Simulation summary

formula  case  method  remark  I_IR per cell (in-plane, x + y) [km/mol]
α-cristobalite SiO2(101) with 4.9 single silanols per nm²  band of the Si-O stretch of OH bonded to Si (mixed with the motion of the slab's own bonds; the lower in wavenumber of 2 such; one mode per cell) at the reacting site after the step O-H* + Mo(NtBu)2(NMe2)2 → O-Mo(NtBu)2(NMe2)* + HNMe2, 1.6 nm² cell  DFT (PBEsol)  not checked against measurements; the product may have lower forms; rough, from few k-points  160
hydrogen-terminated silicon (100)-(2×1) with one hydrogen atom at each end of every dimer  band of the bend of SiH bonded to three Si (4 modes per cell) at the reacting site after the step Si-H* + RuCp2 → Si-Ru(C5H5)* + CpH, simulation cell of 1.2 nm²  DFT (PBEsol)  not checked against measurements; the product may have lower forms; rough, from few k-points  1100